NaSrGaF6 (P312), neutral F vacancy, 27-atom cell, from the pure elements; r²SCAN+D4; formation energy 6.18 eV
tetragonal Pd₄CuAl₃ (P4/mmm, no. 123), V_Pd⁰ center (8-fold site), 32 atoms per supercell, pure elements as reference; OFR2 (remark: doubtful: it includes the strain energy of another functional's geometry); formation energy 1.74 eV
monoclinic Ge₄SeTe₃ (Cm, no. 8), V_Te⁰ center (site 2 of 2), 24 atoms per supercell, pure elements as reference; AM05 (remark: doubtful: it includes the strain energy of another functional's geometry); formation energy 2.06 eV
tetragonal Sc₅As₄Se (I4/m, no. 87), V_Sc⁰ center (next to 4 As and 2 Se), 30 atoms per supercell, pure elements as reference; DFT-PBEsol; formation energy 3.91 eV